DFT results

1. β-ZrF4(100) with one additional formula unit of ZrF4, ligand transfer F* + SiCl3(CH3) → Cl* + SiFCl2(CH3), which hands Cl to the added Zr atom (originally bonded to 6 F), 1.54 nm² cell: transition-state theory on RPBE//r2SCAN+rVV10 (remark: r2SCAN+rVV10 missed its lab check on barriers) log10 of the gas-surface reaction rate per open site in s⁻¹ at 1 Torr and 150 °C, gas phase as the initial state -13.7, log10 of the gas-surface reaction rate per open site in s⁻¹ at 1 Torr and 250 °C, gas phase as the initial state -11.1, log10 of the gas-surface reaction rate per open site in s⁻¹ at 1 Torr and 350 °C, gas phase as the initial state -9.4
2. GaAs, pair made of a Ga-on-As antisite and N replacing As, charge 0, spin 1, about Cs symmetry, nucleus: Ga with 3 As at 2.44 to 2.45 Å and 1 Ga at 2.59 Å, 2.59 Å from the atom with the most spin, mean of 2 alike: HSE06 (remark: the ground state is unsure) N↑ − N↓ in the atom's Voronoi cell 0.240 electrons, site-projected net spin of s character (PAW sphere) 0.025 electrons, Np↑ − Np↓ in the atom's PAW sphere 0.169 electrons, d-projected spin magnetization within the atom's PAW sphere 0.017 electrons
3. isolated Ta adatom on Co(0001) under 3% biaxial tensile strain: transition-state theory on r2SCAN+rVV10 with RPBE's prefactor (remark: not checked against measurements) adatom hop rate per path along the easy diffusion direction at 25 °C 2e+07 s⁻¹, adatom hop rate per path along the easy diffusion direction at 100 °C 2.1e+08 s⁻¹, adatom hop rate per path along the easy diffusion direction at 250 °C 3e+09 s⁻¹, adatom hop rate per path along the easy diffusion direction at 400 °C 1.3e+10 s⁻¹
4. Pb-alloyed RP Sr4Ti3O10 (2 Sr → Pb per 2 f.u.), lowest arrangement found, stress-free, space group P-1: DD-PBE0 on r2SCAN+rVV10 geometries (remark: not checked against measurements) calculated VBM–CBM gap 2.8 eV
5. a-In-Zn-O (cation ratio In:Zn = 1:5), Zn atom (bonded to 3 O and 1 H; to 4 O without the defect; 1.88 Å from the defect) at an O vacancy holding one H (charge -1; as H on metal; the missing O was bonded to 4 Zn; nearest metals Zn at 1.9 Å, Zn at 1.9 Å, Zn at 2.0 Å, Zn at 2.5 Å and In at 3.0 Å): LAK on r2SCAN geometries (remark: such values missed their lab check; a learned potential made the glass; it may ionize in a larger cell; metals trap two of the electrons, and in HSE06 such forms are almost never as stable as charge +1) ⁶⁷Zn quadrupole coupling constant (C_Q) 29.0 MHz
6. Ru2Si (Pnma), pair made of an interstitial C atom and a vacant Ru site, vacancy on the 4c Ru site whose nearest neighbor is Si at 2.44 Å, in another hole beside the vacant site: r2SCAN (remark: not checked against measurements) formation energy relative to that of another arrangement of the same pair -0.19 eV, formation energy above that of the most favorable C site, at the Ru-rich extreme where the formation energy of a native defect falls to zero 1.14 eV, formation energy above that of the most favorable C site, at the Si-rich extreme where the formation energy of a native defect falls to zero 0.45 eV, E_f − E_f,min for C sites at mid-range chemical potentials 0.80 eV
7. rock salt Al0.67Sc0.33N with C on 2.08% of the anion sites and O on 2.08% of the anion sites, stress-free, one quasi-random Al32Sc16CN46O cell: PBEsol (remark: the same calculation in r2SCAN+rVV10 missed its lab check) E − Ewz 32.8 meV per formula unit
8. (10-14)-oriented NiCl2 surface, ligand transfer Cl* + HBr → Br* + HCl, which hands Br to a top Ni atom (originally bonded to 5 Cl), 1.44 nm² cell: HSE06-D3(BJ)//r2SCAN+rVV10 (remark: r2SCAN+rVV10 missed its lab check on barriers; includes a rearrangement after desorption; the saddle may be that of another motion) Ea,overall (largest rise from any state to a later one, incl. desorption) 1.34 eV
9. gas-phase ion-pair formation e⁻ + Y(iPr-fmd)3 → Y(iPr-fmd)2⁺ + iPr-fmd⁻ + e⁻, iPr-fmd: N,N'-diisopropylformamidinato: B2GP-PLYP-D3(BJ)//ωB97X-D3(BJ) (remark: not checked against measurements) Eth (thermochemical, 0 K) 7.39 eV
10. a-In-Ga-O (cation ratio In:Ga = 1:2), Ga atom (neighbours O at 1.80, 1.87 and 1.96 Å; nearest metal Ga at 2.86 Å; 4.01 Å from the defect) with the most spin in its sphere at an O vacancy holding one H (charge 0; as H on metal; the missing O was bonded to 2 In and 2 Ga; nearest metals Ga at 1.7 Å, Ga at 2.3 Å, In at 2.4 Å, In at 2.6 Å and Ga at 3.6 Å): HSE06 on r2SCAN geometries (remark: a learned potential made the glass; it may ionize in a larger cell; this form is never the stable one in HSE06) spin-up minus spin-down s-electron count in the atomic PAW sphere 0.158 electrons, np↑ − np↓ within the atomic PAW sphere 0.097 electrons, d spin density integrated over the atom's PAW sphere 0.010 electrons
11. ordered Hf0.5Zr0.5O2 (Pc), pair made of N replacing O and W replacing Hf, polar orthorhombic phase, Hf and Zr in alternate (001) planes, charge -1, spin 1, on the O site with 2 Hf and 2 Zr at a mean 2.19 Å, about C1 symmetry, nucleus: O with 1 W at 2.06 Å, 1 Hf at 2.13 Å and 1 Zr at 2.14 Å, 2.06 Å from the atom with the most spin: HSE06 isotropic hyperfine parameter a for ¹⁷O 2.65 MHz, A_dip(¹⁷O) (A∥ = A_iso + 2A_dip) 2.04 MHz, ¹⁷O CQ 2.80 MHz, asymmetry parameter of the electric-field-gradient (EFG) tensor 0.81, N↑ − N↓ in the atom's Voronoi cell 0.068 electrons, site-projected net spin of s character (PAW sphere) -0.001 electrons
12. aqueous conversion of [Ce(C2H6O7P2)(H2O)7]²⁺ (tricapped trigonal prismatic, singlet, ligand bound by 2 phosphoryl O, protonated at alcohol O and phosphoryl O ×2) to [Ce(C2H6O7P2)(H2O)6]²⁺ (square antiprismatic, singlet, ligand bound by 2 phosphoryl O, protonated at alcohol O and phosphoryl O ×2), balanced by liquid water; ligand, in any protonation state: 1-hydroxyethane-1,1-diphosphonate: ωB97M-V/SMD//B3LYP-D4 with no outer waters (remark: not checked against measurements) Gibbs energy change under standard-state conditions at 25 °C -11.8 kJ mol⁻¹
13. interstitial B atom close to the interface between SiO2 and Si(001) (model no. 2), 0.6 Å into the Si from interface 1, bonded to 2 O + 1 Si at charge +1, bonded to 2 O + 1 Si at charge -1: HISS (remark: one site in one model; includes a wider rearrangement of the stack; not converged with the cell's size; the same calculation in HSE06 missed its lab check) thermodynamic charge-state transition energy (+1/0) from the top of the silicon valence band 0.45 eV
14. C adlayer on the Rh(100) surface, 1.16 nm² cell: r2SCAN+rVV10//rev-vdW-DF2 E_f per adsorbate at 12.0 nm⁻² (average, referenced to CH4(g) and H2(g)) 1.35 eV
15. SiO2(101) (α-cristobalite, 4.9 single silanols/nm²), band of the Si-O stretch of OH bonded to Hf and Si (one mode per cell) at the reacting site before the step O-HfI3* + H2O → O-HfI2(OH)* + HI (earlier: HfI4 binds at O-H and loses I as HI), 1.6 nm² cell: rev-vdW-DF2 (remark: such values missed their lab check in r2SCAN+rVV10; less sure, as it couples to atoms that were held) harmonic vibrational frequency 788 1/cm
16. reactant complex of the gas-phase abstraction Ru(Me-amd)2(CO)2 + CH3 → Ru(CH3NC(CH2)NCH3)(Me-amd)(CO)2 + CH4, doublet; Me-amd: N,N'-dimethylacetamidinate: r2SCAN-D4//ωB97X-D3(BJ) (remark: not checked against measurements) ΔH_298 with respect to the isolated reactants -5.3 kJ mol⁻¹
17. N dangling bond (backed by two Al and one Ga) near the interface of SiO2 on the polar faces of Al0.25Ga0.75N, 0.8 Å into the Al0.25Ga0.75N from interface 2, the N face, (000-1), of Al0.25Ga0.75N against SiO2, total charge 0, reaction: N-H + H′2 → N-H′ + HH′: HISS + transition-state theory with a kT/h prefactor (remark: one path at one site in one model; not checked against measurements) log10(kf/s⁻¹) with zero-point energy correction at 125 °C -8.5, log10(kf/s⁻¹) with zero-point energy correction at 400 °C 0.5, decadic logarithm of the ZPVE-corrected rate constant of the reverse reaction in s⁻¹ at 125 °C -8.5, decadic logarithm of the ZPVE-corrected rate constant of the reverse reaction in s⁻¹ at 400 °C 0.5
18. adsorbed SiH3SiHSiH3 on the Si-terminated (111) surface of C54-phase TiSi2 at a N(CH3)2 precoverage of 3.7 nm⁻², 1.36 nm² cell: rev-vdW-DF2 (remark: the surface itself rearranges; the layer rearranges into a higher form than its reference, and a lower one may exist) nearest-neighbour distance from adsorbate Si to surface Si 2.73 Å, minimum bond length from adsorbed-species silicon to surface titanium 2.74 Å, d_max(Si-H) within the adsorbate 1.51 Å, longest Si-Si bond length in the adsorbate 2.40 Å
19. heavily doped GaAs (F-43m) with 1.56% substitution of Ga by Ca ([Ca] = 3.4×10²⁰ cm⁻³), periodic array of neutral dopants, at the undoped r2SCAN lattice, no spin-orbit coupling: LAK on r2SCAN geometries (remark: the same calculation in HSE06 missed its lab check) shift of the absorption onset to higher energy on adding as many holes to the rigid bands of the undoped host 0.281 eV, m_opt (pristine host, rigid-band model, equal hole density) 0.410 m_0, unscreened plasmon energy of the undoped host at matched hole density in the rigid-band approximation (RBA) 1.07 eV
20. GaAs (F-43m) with Hf on 6.25% of the Ga sites (1.4×10²¹ cm⁻³), periodic array of neutral dopants, at the undoped r2SCAN lattice, no spin-orbit coupling: r2SCAN (remark: not checked against measurements) average energy above EV of the second-lowest majority-spin Hf d-derived level in the CB 2.25 eV, bottom of the second-lowest Hf d level in the conduction band in the majority-spin channel, referenced to the valence band maximum 1.92 eV, top of the second-lowest majority-spin Hf d level in the conduction band above the valence band edge 2.53 eV, fractional occupancy of the second-lowest Hf d-derived level in the conduction band, majority spin 0.0 %, Hf character of the second-lowest majority-spin Hf d resonance in the conduction band 33 %
21. added rhodium atom in borosilicate glass with B:Si = 4:15, charge +1, mean over cells: PBEsol on r2SCAN geometries (remark: not checked against measurements; the glass is a bond-switching model) overall barrier to travel 10 Å from the most stable position 0.63 eV
22. bare Mo(110) surface, C atom (bonded to 3 H and N) of intact adsorbed HNEtMe, coverage 0.89 per nm²: PBEsol ΔSCF on r2SCAN+rVV10 geometries (remark: its lab check passed, but had no case like this) C 1s core-level binding energy relative to EF (calibrated against one experimental peak) 285.73 eV
23. AlN, pair made of Mg replacing Al and a vacant N site, charge -1, spin 1/2, about Cs symmetry, nucleus: Al with 4 N at 1.88 to 1.89 Å, 3.04 Å from the atom with the most spin: HSE06 (remark: the isotropic part lacks core polarization) ²⁷Al principal hyperfine constant Aii (smallest in magnitude) 16.0 MHz, intermediate-magnitude principal component of A(²⁷Al) 16.2 MHz, largest-magnitude principal component of A(²⁷Al) 20.5 MHz
24. amorphous 10:1:1 indium-gallium-zinc oxide, O atom (neighbours Zn at 1.91 Å (which has 4 O), In at 2.13 Å (6 O), In at 2.21 Å (5 O), In at 2.50 Å (6 O)), defect-free, quenched sample 7, 1 eV broadening, energy scale calibrated to ZnO's measured peak: LAK with a full core hole on r2SCAN geometries (remark: such values missed their lab check; a learned potential made the glass) O K-edge XANES onset energy at σ = 0.25 Mb 531.18 eV, O K-edge XAS centroid (528–548 eV) 538.25 eV, E_peak (O K-edge XAS, peak 1 of 2) 533.3 eV, photon energy of O K-edge absorption peak 2 of 2 538.8 eV
25. Fe_2/CH3–Si(111) (one CH3 on each top-layer Si atom), lowest form found, unreacted with the surface: HSE06+D3(BJ)//r2SCAN+rVV10 (remark: the same calculation in r2SCAN+rVV10 missed its lab check; may include a change of the surface itself; an atom lies within the surface; the lowest form lies wholly beneath the top layer; the flat form isn't level) cluster binding energy per atom vs. separated adatoms on the surface (positive = bound) 0.10 eV, E_(N−1) + E1 − EN (adsorbed clusters and isolated adatom) 0.21 eV
26. bare Al(111), surface Al atom (bonded to 9 Al, and to Pt of the adsorbate; 0.2 Å above the adsorbate-free surface's top heavy atom) beside reacted Pt(MeCp)Me3 (split into C3H9Pt (on Al) and C6H7 (on Al)), coverage 0.91 per nm²: RPBE ΔSCF on r2SCAN+rVV10 geometries (remark: its lab check passed, but had no case like this; other products may be lower) Al 2p3/2 core-level binding energy relative to EF (calibrated against one experimental peak) 73.11 eV, Al 2p3/2 core-level shift with respect to the substrate line 0.47 eV
27. bare, unpassivated (-111) surface of the monoclinic polymorph of HfO2, C atom (in C6H18N3Sn; bonded to 3 H and N; C-N 1.47 Å; one of 5 alike) of the adsorbed product of the step Sn(NMe2)4 → Sn(NMe2)3* + NMe2*, coverage 0.76 per nm²: r2SCAN+rVV10 (remark: the product may have lower forms) C-H bond distance 1.09 Å, perpendicular height above the outermost heavy atom of the adsorbate-free substrate 2.0 Å
28. the gas-phase dissociative ionization e⁻ + Mo(NMe2)2 → Mo(NMe2) + NMe2⁺ (rearranged) + 2 e⁻: ωB97M-V//ωB97X-D3(BJ) (remark: not checked against measurements) Eth (thermochemical, 0 K) 8.87 eV
29. near-interface H interstitial in Al2O3/Si(001), 0.2 Å into the amorphous Al2O3 from interface 1, the upper (001) face of Si against Al2O3, bonded to 1 O at charge +1, bonded to 1 Si at charge -1, Fermi level at the VBM of Si, against H2 molecules: HISS (remark: one site in one model; includes a wider rearrangement of the stack; not converged with the cell's size; its depth differs with its charge; not checked against measurements) defect formation energy in charge state +1 -0.49 eV
30. aqueous cleavage of the Ga-N bond of Ga(NH2)2(NH3)-NHGa(NH2)2(NH3) (a cluster model of GaN) by H2O2 (keeping its O-O bond), 3 further explicit waters, etchant at 1 mol/L, a path on which the metal first binds the new group: ωB97M-V/SMD//B3LYP-D4 (remark: this method missed its lab check; includes the metal's uptake of water; the metal may hold too few waters; forms with a further bridge, which can be much lower, were left out) Gibbs free energy of association of the separated reactants into the reactant complex at 25 °C -129.3 kJ mol⁻¹, Gibbs free energy of the first transition state (Ga-O bond formation) relative to the separated reactants at 25 °C -99.0 kJ mol⁻¹, ΔG(INT) relative to isolated reactants (bond unbroken, new metal-bound group other than H₂O, T = 25 °C) -132.1 kJ mol⁻¹, Gibbs energy of the Ga–N cleavage transition state (TS2) at 25 °C measured from the reactants at infinite separation -87.2 kJ mol⁻¹, Gibbs free energy of the product complex relative to the separated reactants at 25 °C -136.6 kJ mol⁻¹
31. a-In-Zn-O (cation ratio In:Zn = 1:2), O atom (bonded to 2 In and 2 Zn; 2.96 Å from the defect) at an O vacancy holding two H (charge +2; as one H on metal and a hydroxyl; the missing O was bonded to 2 In and 2 Zn; nearest metals In at 2.1 Å, Zn at 2.1 Å, Zn at 2.4 Å, In at 2.8 Å and Zn at 3.0 Å): r2SCAN (remark: such values missed their lab check; a learned potential made the glass) C_Q (e²qQ/h) of ¹⁷O 0.75 MHz, EFG tensor asymmetry 0.85
32. the gas-phase dissociative electron attachment e⁻ + AlMe2(iPr-amd) → AlMe(iPr-amd)⁻ + CH3, iPr-amd: N,N'-diisopropylacetamidinato: ωB97M-V//ωB97X-D3(BJ) (remark: not checked against measurements) Eth (thermochemical, 0 K) 3.33 eV